1. Sb2Se [P-3m1], Pb substituting for Sb (site 3 of 3), 1 in 24: r2SCAN+D3(BJ) lattice parameter a 4.171 angstrom, ⟨d<sub>NN</sub>⟩ (dopant site, 3-fold coordination) 2.942 angstrom, volume change per atom -0.110 %
2. rhombohedral Cu2 Sb3 (10-11) surface [R-3c], 11.2 Å film: HSE06 hybrid DFT (remark: doubtful: it includes the strain energy of another functional's geometry) specific surface energy 0.47 J m-2
3. orthorhombic Al1 Au1 Ca1 Sr1 (110) surface [Amm2], 10.9 Å film: HSE06 hybrid DFT electronic DOS in a window of about ±0.2 eV centered on the Fermi energy 0.601 states/eV per atom
4. MgMn2P2O8F2 [P1], neutral Mg-on-Mn antisite (site 1 of 2), 30-atom cell, from the pure elements: r2SCAN meta-GGA energy of formation -1.72 eV
5. tetragonal Sb1 Sc1 Se1 (110) surface [P4/nmm], 8.0 Å film: r2SCAN meta-GGA specific surface energy 0.50 J m-2
6. Zr3Zn3N [Fd-3m], Ta substituting for Zr, 1 in 12: r2SCAN+SOC electronic DOS in a window of about ±0.4 eV centered on the Fermi energy 0.593 states/eV per atom
7. hexagonal Al5 W1 [P6<sub>3</sub>22], lead-on-tungsten substitution, 1 in 8: r2SCAN meta-GGA lattice parameter a 4.900 angstrom, cell length c 8.974 angstrom, ⟨d<sub>NN</sub>⟩ (dopant site, 12-fold coordination) 2.945 angstrom, volume change per atom 2.927 %
8. trigonal La1 O6 Pb1 Sb1 [P312]: r2SCAN meta-GGA cell volume per atom 14.9 A^3/atom
9. VW4Si3 [I4/mcm], (100) surface, 9.6 Å film: DFT (PBEsol) specific surface energy 3.26 J m-2
10. tetragonal C4 Nb1 Ta2 Ti1 [P4/mmm], neutral tantalum antisite on the niobium site, 32-atom cell, from the pure elements: r2SCAN-L (remark: doubtful: it includes the strain energy of another functional's geometry) energy of formation -0.07 eV
11. trigonal Mo1 P2 V1 (10-10) surface [P-3m1], 10.9 Å film: AM05 electron work function 4.63 eV
12. hexagonal Cu1 Pt2 (0001) surface [P6<sub>3</sub>/mmc], 19.7 Å film: DFT (PBEsol) (remark: doubtful) electronic DOS in a window of about ±0.2 eV centered on the Fermi energy 1.046 states/eV per atom
13. monoclinic Cu3 In1 O8 P2 [C2/m]: MACE-MPA-0 (machine-learned potential) highest Γ-point phonon frequency of the simulation cell 1068 cm-1
14. Cs2K2HgSb2 [R-3m], (11-20) surface, 6.1 Å film: r2SCAN+SOC (remark: doubtful: it includes the strain energy of another functional's geometry) specific surface energy 0.19 J m-2
15. trigonal Hf3 Se7 Te1 Zr1 [P3m1], chlorine-on-selenium substitution (site 5 of 7), 1 in 21: revTPSS (remark: doubtful: it includes the strain energy of another functional's geometry) substitution energy E<sub>sub</sub> -0.28 eV
16. monoclinic Hf2 Se3 Te1 [Pm], sheet, 1 layer: mBEEF electron affinity χ 5.09 eV